Computed values

Compound & Symmetry & System & Method & Remark & Top optical phonon [cm-1] & measured \\
\hline
γ-GaSe & - & -2% biaxial strain in the (0001) plane & SevenNet-0+D3(BJ) (machine-learned potential) & without LO-TO splitting & 298 & unstrained GaSe (γ, R3m): highest zone-centre phonon = 307.4 cm⁻¹ (single crystal, 298 K, A1 mode, Raman scattering) \\
ordered W$_{0.5}$Mo$_{0.5}$SSe & Pm, monoclinic & - & MACE-MPA-0+D3(BJ) (machine-learned potential) & without LO-TO splitting & 412 & - \\
TaN & P-6m2 & on the lattice of WN & SevenNet-l3i5 (machine-learned potential) & without LO-TO splitting & 544 & - \\
MgCu$_{2}$HfTe$_{4}$ & I$\bar{4}$, tetragonal & - & PET-MAD-S 1.6 (machine-learned potential) & without LO-TO splitting & 241 & - \\